| compound | space group | functional | remark | energy of mixing ΔE$_{mix}$ (reference states: CaPbSe$_{2}$ and CaSnSe$_{2}$, both in space group P4/mmm) [meV/atom] |
|---|---|---|---|---|
| Pb$_{2}$SnCa$_{3}$Se$_{6}$ | C2/m, #12 | LDA | doubtful: it includes the strain energy of another functional's geometry | 0.481 |